clinoenstatite-type MgGeO<sub>3</sub> / r2SCAN meta-GGA / r2SCAN phonon thermal conductivity in the a direction at room temperature from Boltzmann transport theory: 10.78 W/mK / BTE-calculated b-direction phonon thermal conductivity κ<sub>ph</sub> at room temperature in r2SCAN: 9.86 W/mK / c-axis phonon thermal conductivity κ<sub>ph</sub> at room temperature (Boltzmann transport equation, r²SCAN meta-GGA): 16.55 W/mK / phonon mean free path at 50% cumulative lattice thermal conductivity at room temperature (BTE, r2SCAN): 76.2 nm / direction-averaged phonon thermal conductivity of the isotopically pure crystal at room temperature from the Boltzmann transport equation with r2SCAN: 13.07 W/mK / τ<sub>4ph</sub>⁻¹/τ<sub>tot</sub>⁻¹ for heat-carrying modes (r2SCAN-BTE, T = 300 K): 3.0 %
Mg<sub>14</sub>CdBi (P-6m2, no. 187) / r2SCAN meta-GGA / B<sub>0</sub>: 42 GPa
Ca<sub>2</sub>CoO<sub>3</sub> (Immm, no. 71) / r2SCAN+rVV10 / heat of formation: -2.54 eV per atom
Ag<sub>2</sub>GaAlS<sub>4</sub> (I-4, no. 82) / r2SCAN meta-GGA / r2SCAN high-frequency relative permittivity: 5.74
zinc-blende GeSi (F-43m) / phonons at Γ and the response to a field (r2SCAN+rVV10) / ε<sub>s</sub> (AMSET input): 12.9
KPd<sub>4</sub>F<sub>12</sub> (R-3, no. 148) / HSE06 hybrid DFT / computed lowest direct bandgap: 1.95 eV
Gd<sub>5</sub>Te<sub>7</sub> (P-1, no. 2) / r2SCAN meta-GGA / B<sub>0</sub>: 36 GPa
ZrCu4Ag (F-43m), (210) surface / r2SCAN meta-GGA / E<sub>surf</sub>: 1.93 J m-2